Computed values

HSE06 gives a neutral Al vacancy (V$_{Al}$) (next to 2 As and 2 P) in Al$_{4}$PAs$_{3}$ [#38] (32 atoms per supercell) (remark: doubtful: the moment doesn't fit the electron count, so bands are partly filled on this k-mesh) a theoretical largest spacing between adjacent energy levels near the Fermi level of 1.278 eV, a theoretical E$_{gap}$ (HOMO-LUMO) of 0.000 eV, a net spin magnetization integrated over the cell of 1.5 Bohr magnetons and a maximum site-projected spin moment of 0.209 Bohr magnetons.

PBE+D3(BJ) predicts that a two-dimensional (2D) nanosheet of LaZrBr$_{2}$ [#160] (1L nanosheet) (remark: doubtful) has a work function φ of 4.17 eV.

PBEsol predicts that GaAl$_{4}$Sb$_{5}$ [#160] has a theoretical largest spacing between adjacent energy levels near the Fermi level of 0.603 eV and a theoretical E$_{gap}$ (HOMO-LUMO) of 0.603 eV. Experimentally, Al0.8Ga0.2Sb (alloy, F-43m) has a band gap of 1.49 eV (300 K, cast ingot, p-type 8.6e17 to 2.8e18 cm-3, optical).

PBE gives a neutral H vacancy (V$_{H}$) (site 1 of 2) in LiH$_{2}$N [#5] (supercell size: 32 atoms, reference: pure elements) a ΔE$_{f}$ of 2.40 eV.

PBE gives a neutral C vacancy (V$_{C}$) (site 1 of 2) in TaC (tantalum(IV) carbide) [#186] (32 atoms per supercell) a near-Fermi-level density of states (DOS, window half-width ≈ 0.4 eV) of 0.422 states/eV per atom.

PET-OMAD-S (machine-learned potential) gives a neutral Ti vacancy in TiTaNb2C4 [P4mm] (32-atom cell, from the pure elements) a ΔE$_{f}$ of 6.25 eV.

PBE gives a (11$\bar{2}$0)-oriented surface of Ga$_{2}$NAs [#160] (film 5.4 angstroms in thickness) (remark: doubtful: it includes the strain energy of another functional's geometry) a γ$_{surf}$ of 0.34 J/m².

r2SCAN gives the (010) surface of IrNiGe2 [P21/m] (5.4 Å film) (remark: doubtful: it includes the strain energy of another functional's geometry) a γ$_{surf}$ of 1.69 J/m².

PBE predicts that a neutral Ta vacancy in a sheet of TaSe2 (36-atom cell) has a near-Fermi-level density of states (DOS, window half-width ≈ 0.4 eV) of 0.433 states/eV per atom.

r2SCAN gives a (100)-oriented slab of ZrGa$_{3}$ (thickness of about 10 Å, with substitution of the outermost Ga by Cd) a work function φ of 4.16 eV.

PBE gives the (11-20) surface of MgZnSe2 [R3m] (8.3 Å film) a theoretical smallest direct gap of 2.235 eV.

optB88-vdW predicts that a (0001)-oriented surface of Nb$_{3}$Te$_{4}$ [#176] (film 9.1 angstroms in thickness) has a near-Fermi-level density of states (DOS, window half-width ≈ 0.2 eV) of 0.843 states/eV per atom.

SCAN gives the (111) surface of vacancy-ordered double perovskite Rb2TiCl6 [Fm-3m] (17.7 Å film) (remark: doubtful: it includes the strain energy of another functional's geometry) a γ$_{surf}$ of 0.09 J/m².

PBE gives a (110)-oriented surface of chalcopyrite CGSe [#122] (film 8.0 angstroms in thickness) an ionization energy of 5.14 eV.

rSCAN predicts that a (010)-oriented surface of In$_{3}$P$_{2}$Sb [#44] (film 12.9 angstroms in thickness) has an E$_{vac}$ − E$_{CBM}$ of 4.12 eV.

r2SCAN gives Bi substituting for Nb (Bi$_{Nb}$) in a sheet of NbWSe$_{4}$ (16.7% Bi-doped) a near-Fermi-level density of states (DOS, window half-width ≈ 0.4 eV) of 0.335 states/eV per atom.